Simulation summary

Within r2SCAN+rVV10, the (101) surface of Zr2TiN2 (C2/m) is found to have a surface energy σ of 2.2 J/m².

Within r2SCAN+rVV10, the (102) face of ordered Cd0.25Zn0.75Se (I-42m, #121) is found to have a surface energy σ of 0.5 J/m².

The (102) face of NO2Zr6 (Pnnm, #58) was studied in r2SCAN meta-GGA, where its surface energy σ equals 1.9 J/m².

Within r2SCAN meta-GGA, the (21-31) face of Ag5Pd3 (R-3m, #166) is found to have a surface energy σ of 1.3 J/m².

The (100) surface of HgTeSe2 (C2/m) was studied in r2SCAN+rVV10, where its surface energy σ equals 0.3 J/m².

The (201) face of MoSi2Zr2 (P4/mbm, #127) was studied in r2SCAN meta-GGA, where its surface energy σ equals 2.2 J/m².

Within r2SCAN meta-GGA, the (111) face of Ruddlesden–Popper BaIn2La2O7 is found to have a surface energy σ of 1.1 J/m².

The (111) face of CsCl-type ZnZr was studied in DFT-LDA, where its surface energy σ equals 2.1 J/m².

The (201) face of C4Nb3Ta2 (C2/m, #12) was studied in r2SCAN meta-GGA, where its surface energy σ equals 2.2 J/m².

Within r2SCAN+rVV10, the (111) face of AlCl6I3 (C2/c, #15) is found to have a surface energy σ of 0.1 J/m².

Within r2SCAN meta-GGA, the (0001) surface of Pd3Cu (R-3m) is found to have a surface energy σ of 1.4 J/m².

The (102) face of chalcopyrite-type CuN2P was studied in r2SCAN meta-GGA, where its surface energy σ equals 1.6 J/m².

Within r2SCAN+D4, the (111) surface of As2TeSe6 (C2/m) is found to have a surface energy σ of 0.2 J/m².

Within r2SCAN meta-GGA, the (001) face of AuHfNi (I4mm, #107) (non-spin-polarized) is found to have a surface energy σ of 2.1 J/m².

Within r2SCAN+rVV10, the (151) face of Sc5Te2 (Cmcm, #63) is found to have a surface energy σ of 1.1 J/m².

Within r2SCAN meta-GGA, the (01-1) surface of La7Ta8VO8N16 (P1) (remark: may be polar) is found to have a surface energy σ of 1.5 J/m².

The (101) face of Pt12Si5 (I4/m, #87) was studied in r2SCAN meta-GGA (remark: perhaps lowered by a distortion), where its surface energy σ equals 1.3 J/m².

Within r2SCAN+rVV10, the (112) face of Cl6Mg (C2/m, #12) is found to have a surface energy σ of 0.2 J/m².

The (10-12) surface of Cr5Si (P-3m1) (no spin) was studied in DFT (PBEsol), where its surface energy σ equals 3.4 J/m².

Within r2SCAN+rVV10, the (01-15) face of AlMgNO (R3m, #160) (remark: may be polar) is found to have a surface energy σ of 2.6 J/m².

Within r2SCAN meta-GGA, the (010) face of Fe2Te2Y5 (Cmcm, #63) is found to have a surface energy σ of 0.8 J/m².

Within r2SCAN meta-GGA, the (201) face of AlZr2 (I4/mcm, #140) is found to have a surface energy σ of 1.9 J/m².

The (015) face of Gd3Pt4Zn4 (Immm, #71) was studied in r2SCAN meta-GGA, where its surface energy σ equals 1.3 J/m².

Within r2SCAN meta-GGA, the (11-24) face of GdInZn (P63/mmc, #194) is found to have a surface energy σ of 1.1 J/m².